Simulation summary

r²SCAN predicts that the (112) surface plane of CoMn₃ [P4/mmm, #123] has a work function Φ of 4.07 eV. r2SCAN+rVV10 gives the (0001) surface plane of 2H-NbTe₂ a work function Φ of 5.18 eV. r²SCAN predicts that the (112̄0) surface plane of CuTiHf [P6₃/mmc, #194] has a work function Φ of 3.93 eV. LDA gives the (001) surface plane of Zn₂CuSr₃Si₃ [Cmcm, #63] a work function Φ of 1.89 eV.